Computed values

(SnO2)0.455(ZnO)0.347(Al2O3)0.15(Ga2O3)0.048 glass; r2SCAN+rVV10 (remark: a learned potential made the glass); mass density ρm: 5.526 g/cm^3; elastic modulus: 121 GPa; ⟨CN_cation⟩: 5.05; bond length averaged over all bonds: 1.977 Å; ΔEf: -2.08 eV/atom